Simulation summary

Compound & Space group & Functional & Shear modulus [GPa] & Young's modulus [GPa] \\
\hline
GdAg$_{7}$Mn$_{7}$InF$_{48}$ & P1, #1 & r2SCAN+U & 16 & 41 \\